Computed values

With OFR2, we obtain for Li1 Na1 O2 (space group P-6m2) (remark: doubtful: the cell and its end members may not have kept one structure) an E_mix (ref. LiO and NaO, both P-6m2) of 178.8 meV atom⁻¹.